Calculated properties

compound	symmetry	system	functional	VBM depth below vacuum [eV]
monoclinic Zr3S2Se4	C2/m, #12	2D slab, 1-layer	TM	5.88
GaAl3PSb3	R3m	(11-20) surface, 8.5 Å film	HSE06	5.38
Rb2NiSb2	-	(100)-oriented film, approximately 7 Å thick, indexed in the ordered unit cell, with As on the outermost Sb sites	HLE16	2.36
trigonal CsAgTeCl6(11-20) slab	P312, #149	6.9 Å thin film	LDA	6.66